Computed values

Crystal  Space group  Functional  Result
Cs3Au4  Immm  DFT (r2SCAN)  V/N 37.0 Å³/atom
SrLu2Se4  Pnma  G0W0 with spin-orbit coupling  calculated electronic band gap 2.72 eV